| Compound | System | Method | Remark | Result |
|---|---|---|---|---|
| alpha-Al2O3 | C_i defect, ground-state configuration in each charge state | DD-r2SCAN | a doubtful state; the supercell may bias an open shell's anisotropy; not checked against measurements | sensitivity of the defect formation energy to biaxial tensile strain in the (001) plane, charge state -1, electron chemical potential at the VBM -482 meV/%; strain derivative of the defect formation energy for uniaxial stress along [100] (tensile strain positive), charge state -1, EF at the VBM, minimum over defect orientations -212 meV/%; upper limit over orientations of the formation energy vs. tensile strain slope, uniaxial stress along [100], charge -1, Fermi energy at the valence band edge -98 meV/% |
| baddeleyite-type HfO2 | Ta_i defect, ground-state configuration in each charge state | r2SCAN meta-GGA | the supercell may bias an open shell's anisotropy; not checked against measurements | strain derivative of the formation energy in charge state 0 under tensile biaxial strain in the (001) plane -248 meV/%; strain derivative of the defect formation energy under uniaxial tension along [100], charge state 0 -115 meV/% |